Simulation summary

* orthorhombic YSeS in Immm: r²SCAN m_e* (DOS) 2.3 mₑ, CB effective density of states at 300 K 8.6e+19 cm^-3, spacing of the two lowest CBs 1.32 eV, effective hole mass 1.3 mₑ, m*_DOS,h 2.3 mₑ, N_V (300 K) 8.7e+19 cm^-3
* monoclinic Cs3Al2P3 in P21/m: r²SCAN+rVV10 m_e* (DOS) 0.50 mₑ, CB effective density of states at 300 K 8.8e+18 cm^-3, spacing of the two lowest CBs 0.33 eV, effective hole mass 1.5 mₑ, m*_DOS,h 2.7 mₑ, N_V (300 K) 1.1e+20 cm^-3
* triclinic Tl2GaTiBr6 in P-1: r²SCAN+U+rVV10 m_e* (DOS) 4.0 mₑ, CB effective density of states at 300 K 2e+20 cm^-3, separation between the lowest conduction band and the next one of the same spin 0.04 eV, effective hole mass 7.9 mₑ, m*_DOS,h 7.1 mₑ, N_V (300 K) 4.8e+20 cm^-3
* hilgardite-type Pb2B5O9I: r²SCAN m_e* (DOS) 3.4 mₑ, CB effective density of states at 300 K 1.6e+20 cm^-3, spacing of the two lowest CBs 0.00 eV, effective hole mass 1.6 mₑ, m*_DOS,h 3.3 mₑ, N_V (300 K) 1.5e+20 cm^-3
* monoclinic TlSrMnCl5 in C2/c: r²SCAN+U+rVV10 m_e* (DOS) 3.6 mₑ, CB effective density of states at 300 K 1.7e+20 cm^-3, separation between the lowest conduction band and the next one of the same spin 0.13 eV, effective hole mass 5.5 mₑ, m*_DOS,h 8.7 mₑ, N_V (300 K) 6.4e+20 cm^-3
* monoclinic Li3Cr2TiSe6 in C2/m: r²SCAN m_e* (DOS) 3.9 mₑ, CB effective density of states at 300 K 1.9e+20 cm^-3, separation between the lowest conduction band and the next one of the same spin 0.02 eV, spin splitting between the conduction band edges 0.25 eV, effective hole mass 3.5 mₑ, m*_DOS,h 5.9 mₑ
* triclinic C10H10Br2HgN6O2 in P-1: r²SCAN+rVV10 m_e* (DOS) 8.8 mₑ, CB effective density of states at 300 K 6.6e+20 cm^-3, spacing of the two lowest CBs 0.01 eV, effective hole mass 1.0 mₑ, m*_DOS,h 2.1 mₑ, N_V (300 K) 7.6e+19 cm^-3
* orthorhombic AtCl3 in Cmc21: r²SCAN+rVV10 m_e* (DOS) 3.2 mₑ, CB effective density of states at 300 K 1.4e+20 cm^-3, spacing of the two lowest CBs 0.00 eV, effective hole mass 1.2 mₑ, m*_DOS,h 1.2 mₑ, N_V (300 K) 3.3e+19 cm^-3
* monoclinic NaAlTeS in Cc: r²SCAN+rVV10 m_e* (DOS) 0.28 mₑ, CB effective density of states at 300 K 3.7e+18 cm^-3, spacing of the two lowest CBs 0.04 eV, effective hole mass 1.7 mₑ, m*_DOS,h 4.3 mₑ, N_V (300 K) 2.2e+20 cm^-3
* SmBi2O4Br in P4/mmm: r²SCAN m_e* (DOS) 0.29 mₑ, CB effective density of states at 300 K 3.9e+18 cm^-3, spacing of the two lowest CBs 2.02 eV, effective hole mass 1.0 mₑ, m*_DOS,h 2.0 mₑ, N_V (300 K) 7e+19 cm^-3
* monoclinic Cu2Zn(SO3)2·2H2O in P21/c: r²SCAN m_e* (DOS) 2.1 mₑ, CB effective density of states at 300 K 7.7e+19 cm^-3, spacing of the two lowest CBs 0.00 eV, effective hole mass 14 mₑ, m*_DOS,h 19 mₑ, N_V (300 K) 2e+21 cm^-3
* monoclinic C6H8BrNO in P21/c: r²SCAN+rVV10 m_e* (DOS) 4.5 mₑ, CB effective density of states at 300 K 2.4e+20 cm^-3, spacing of the two lowest CBs 0.00 eV, effective hole mass 3.6 mₑ, m*_DOS,h 5.3 mₑ, N_V (300 K) 3.1e+20 cm^-3
* monoclinic C16H12BClN2 in P21: r²SCAN+rVV10 m_e* (DOS) 3.8 mₑ, CB effective density of states at 300 K 1.9e+20 cm^-3, spacing of the two lowest CBs 0.00 eV, effective hole mass 3.5 mₑ, m*_DOS,h 6.4 mₑ, N_V (300 K) 4e+20 cm^-3
* triclinic Sr17Ge6N14 in P-1: r²SCAN m_e* (DOS) 0.20 mₑ, CB effective density of states at 300 K 2.2e+18 cm^-3, spacing of the two lowest CBs 0.61 eV, effective hole mass 2.1 mₑ, m*_DOS,h 2.8 mₑ, N_V (300 K) 1.2e+20 cm^-3
* triclinic Lu2MgFeO6 in P-1: r²SCAN+U m_e* (DOS) 6.9 mₑ, CB effective density of states at 300 K 4.6e+20 cm^-3, separation between the lowest conduction band and the next one of the same spin 1.14 eV, effective hole mass 6.0 mₑ, m*_DOS,h 11 mₑ, N_V (300 K) 8.6e+20 cm^-3
* C13H14N2O in P-1: r²SCAN+rVV10 m_e* (DOS) 3.7 mₑ, CB effective density of states at 300 K 1.8e+20 cm^-3, spacing of the two lowest CBs 0.18 eV, effective hole mass 2.3 mₑ, m*_DOS,h 3.4 mₑ, N_V (300 K) 1.6e+20 cm^-3
* orthorhombic NaClO4 in Pnma: r²SCAN m_e* (DOS) 0.60 mₑ, CB effective density of states at 300 K 1.2e+19 cm^-3, spacing of the two lowest CBs 1.09 eV, effective hole mass 7.1 mₑ, m*_DOS,h 9.3 mₑ, N_V (300 K) 7.1e+20 cm^-3
* rhombohedral CaHfO3 in R-3c: r²SCAN m_e* (DOS) 0.68 mₑ, CB effective density of states at 300 K 1.4e+19 cm^-3, spacing of the two lowest CBs 0.21 eV, effective hole mass 1.0 mₑ, m*_DOS,h 0.93 mₑ, N_V (300 K) 2.3e+19 cm^-3
* rock-salt PbSe in Fm-3m: r²SCAN+rVV10 m_e* (DOS) 0.39 mₑ, CB effective density of states at 300 K 6.2e+18 cm^-3, spacing of the two lowest CBs 1.28 eV, effective hole mass 0.15 mₑ, m*_DOS,h 0.36 mₑ, N_V (300 K) 5.5e+18 cm^-3; vs experimental value: hole mass 0.34 m_e (weighted average)
* AcScMoO6 in P312: r²SCAN m_e* (DOS) 2.5 mₑ, CB effective density of states at 300 K 9.8e+19 cm^-3, spacing of the two lowest CBs 0.20 eV, effective hole mass 1.3 mₑ, m*_DOS,h 1.2 mₑ, N_V (300 K) 3.5e+19 cm^-3
* triclinic Cs13Nb2In6As10 in P-1: r²SCAN+rVV10 m_e* (DOS) 3.7 mₑ, CB effective density of states at 300 K 1.8e+20 cm^-3, separation between the lowest conduction band and the next one of the same spin 0.17 eV, spin splitting between the conduction band edges 0.19 eV, effective hole mass 8.6 mₑ, m*_DOS,h 3.5 mₑ
* monoclinic Co(IO3)2 in P21: r²SCAN m_e* (DOS) 3.4 mₑ, CB effective density of states at 300 K 1.5e+20 cm^-3, separation between the lowest conduction band and the next one of the same spin 0.05 eV, spin splitting between the conduction band edges 0.48 eV, effective hole mass 15 mₑ, m*_DOS,h 9.1 mₑ
* tetragonal AgInTe2 in P-4m2: r²SCAN+rVV10 m_e* (DOS) 0.051 mₑ, CB effective density of states at 300 K 2.9e+17 cm^-3, spacing of the two lowest CBs 1.66 eV, effective hole mass 0.44 mₑ, m*_DOS,h 1.0 mₑ, N_V (300 K) 2.5e+19 cm^-3
* Ba5IrBr5 in C2/m: r²SCAN+rVV10 m_e* (DOS) 3.2 mₑ, CB effective density of states at 300 K 1.4e+20 cm^-3, separation between the lowest conduction band and the next one of the same spin 0.01 eV, effective hole mass 1.5 mₑ, m*_DOS,h 2.5 mₑ, N_V (300 K) 1e+20 cm^-3
* ternary skutterudite Rh2Ge3Se3 in R-3: r²SCAN m_e* (DOS) 4.2 mₑ, CB effective density of states at 300 K 2.2e+20 cm^-3, spacing of the two lowest CBs 0.00 eV, effective hole mass 0.23 mₑ, m*_DOS,h 0.21 mₑ, N_V (300 K) 2.4e+18 cm^-3
* trigonal HgInSBr in P3m1: r²SCAN+rVV10 m_e* (DOS) 0.20 mₑ, CB effective density of states at 300 K 2.3e+18 cm^-3, spacing of the two lowest CBs 2.48 eV, effective hole mass 0.62 mₑ, m*_DOS,h 2.2 mₑ, N_V (300 K) 8.2e+19 cm^-3
* orthorhombic K2NaMnO4 in Fddd: r²SCAN+U m_e* (DOS) 15 mₑ, CB effective density of states at 300 K 1.5e+21 cm^-3, separation between the lowest conduction band and the next one of the same spin 0.00 eV, effective hole mass 18 mₑ, m*_DOS,h 15 mₑ, N_V (300 K) 1.4e+21 cm^-3
* tetragonal BaCo2V2O8 in I41/acd: r²SCAN+U m_e* (DOS) 7.4 mₑ, CB effective density of states at 300 K 5.1e+20 cm^-3, separation between the lowest conduction band and the next one of the same spin 0.00 eV, effective hole mass 13 mₑ, m*_DOS,h 13 mₑ, N_V (300 K) 1.2e+21 cm^-3
* trigonal CsSrInBr6 in P312: r²SCAN+rVV10 m_e* (DOS) 0.76 mₑ, CB effective density of states at 300 K 1.7e+19 cm^-3, spacing of the two lowest CBs 2.67 eV, effective hole mass 19 mₑ, m*_DOS,h 16 mₑ, N_V (300 K) 1.6e+21 cm^-3
* trigonal MnVAsO6 in P-31c: r²SCAN+U m_e* (DOS) 0.88 mₑ, CB effective density of states at 300 K 2.1e+19 cm^-3, separation between the lowest conduction band and the next one of the same spin 0.00 eV, spin splitting between the conduction band edges 0.20 eV, effective hole mass 1.3 mₑ, m*_DOS,h 1.7 mₑ
* Rb3BaBi(P2O7)2 in P21: r²SCAN m_e* (DOS) 6.6 mₑ, CB effective density of states at 300 K 4.2e+20 cm^-3, spacing of the two lowest CBs 0.00 eV, effective hole mass 21 mₑ, m*_DOS,h 8.9 mₑ, N_V (300 K) 6.7e+20 cm^-3
* BaCuCmO2(BO3) in P4bm: r²SCAN m_e* (DOS) 1.9 mₑ, CB effective density of states at 300 K 6.4e+19 cm^-3, separation between the lowest conduction band and the next one of the same spin 3.12 eV, effective hole mass 0.65 mₑ, m*_DOS,h 2.4 mₑ, N_V (300 K) 9.5e+19 cm^-3